DFT-r2SCAN gives BaCr4O6 (space group P4/mmm, no. 123) a largest site-resolved magnetic moment of 2.25 Bohr magnetons, a volume magnetization μ_0M of 0.00 T, a modulus of the electron spin polarization P(E_F) of 0.00 % and an energy gain of the FM state over the most stable alternative spin configuration of -209 meV per magnetic atom.
r2SCAN+U gives Sr3MnAsF5 (space group R-3m, no. 166) a volume of 18.1 Å³/atom.
the learned potential PET-MAD, at its own relaxed structure and not DFT's predicts that Sr4C3S2 (space group Cmcm, no. 63) has a V_0 (MLIP-relaxed structure) of 23.70 Å³/atom, a formation energy ΔE_f with structures relaxed and evaluated by a machine-learned interatomic potential of -1.123 eV/atom and an energy relative to competing phases from a machine-learning potential at its own optimized geometries of 84 meV atom⁻¹.
DFT-r2SCAN predicts that CaZn3S4 (space group Pmn21, no. 31) has a density of 3.69 g/cm^3, a ΔE vs. competing phases of 22 meV atom⁻¹ and a cohesive energy E_c of 3.62 eV/atom.
HSE06, on optB86b-vdW's cells predicts that LaInS2 (space group I41/amd, no. 141) has a ΔE_g (HSE06) at 1% in-plane tensile strain of 105 meV.
DFT-r2SCAN gives Sr2Zn2TiN4 (space group P-3m1) a calculated minimum direct energy gap of 0.96 eV.
DFT-HSE06 predicts that Cd4Sb2O9 (space group P-3c1, no. 165) has a calculated band-gap energy of 2.25 eV.
DFT-r2SCAN predicts that ordered Sc0.75In0.25N (space group P-3m1, no. 164) has an E_form of -1.61 eV/atom.
r2SCAN+rVV10 gives FeCoRhSbAs4 (space group P1, no. 1) an E_form of -0.30 eV/atom.
DFT-r2SCAN predicts that Mg3Co4Ge3 (space group Cm, no. 8) (remark: the magnetic order is undecided) has a magnetization M of 0.06 μB per atom.
DFT-r2SCAN predicts that Mn2TiSi (space group I4/mmm, no. 139) has a volume of 12.0 Å³/atom.
DFT-r2SCAN gives Mn3B4 (space group Immm, no. 71) an E_form of -0.39 eV/atom. Experimentally, Mn3B4 (Immm) has a formation enthalpy of -236.4 kJ/mol, or -0.35 eV/atom (orthorhombic, 298 K).
DFT-r2SCAN gives BaMg2In2N4 (space group I41/a) a volume of 15.4 Å³/atom.
DFT-r2SCAN predicts that MnFePd2 (space group Cmmm, no. 65) has a shear elastic modulus of 65 GPa and a Young's modulus of 170 GPa.
r2SCAN+rVV10 predicts that Mn3CoP3 (space group Pnma) has a density of 5.91 g/cm^3, a cohesive energy E_c of 4.24 eV/atom and a Fermi-level density of states of 0.497 per eV per atom.
DFT-r2SCAN gives Li3LaAs2 (space group P-3m1) a magnetization M of 0.00 μB per atom.
DFT-r2SCAN predicts that a (101)-oriented CrCl surface (space group I4/mmm, no. 139) (remark: perhaps lowered by a distortion) has a surface energy per unit area of 0.05 J m-2.
DFT-HSE06 predicts that Ba3SrCa4Re8O24 (space group P1) has a volume of 18.7 Å³/atom.
DFT-r2SCAN predicts that ReB (space group Cmcm, no. 63) has a density of 16.29 g/cm^3, a cohesive energy E_c of 6.86 eV/atom and a Fermi-level density of states of 0.43 per eV per atom.
r2SCAN+rVV10 gives Sn2MoTe5 (space group P-1, no. 2) a density of 6.71 g/cm^3, a ΔE vs. competing phases of 30 meV atom⁻¹, a cohesive energy E_c of 3.41 eV/atom and a Fermi-level density of states of 0.27 per eV per atom.
r2SCAN+rVV10 gives PdCrSe3 (space group R-3, no. 148) a volume of 20.3 Å³/atom.
DFT-r2SCAN gives CmCo2 (space group I41/amd) an E_form of -0.04 eV/atom.
DFT-r2SCAN predicts that Cu5AlTe4 (space group P-42m, no. 111) has an E_form of -0.05 eV/atom.
DFT-r2SCAN predicts that Y2Fe3Ir (space group P63/mmc) has a density of 8.66 g/cm^3, a cohesive energy E_c of 5.18 eV/atom and a Fermi-level density of states of 0.551 per eV per atom.